With PET-OMat-S+D3(BJ) (machine-learned potential), we obtain for P4SO6 in P21/c (at 3 GPa) (remark: without LO-TO splitting) an ω_max(Γ) of 921 cm^-1.
With PET-OMat-S (machine-learned potential), we obtain for Ru3NiAl6 in Amm2 (remark: without LO-TO splitting) an ω_max(Γ) of 403 cm^-1.